DFT results

When PdAgNb$_4$ [Cmmm, orthorhombic] is calculated with rev-vdW-DF2 (remark: doubtful: it includes the strain energy of another functional's geometry), the mixing energy relative to Nb$_2$Pd and Nb$_2$Ag in the Fmmm structure is -2.511 meV/atom.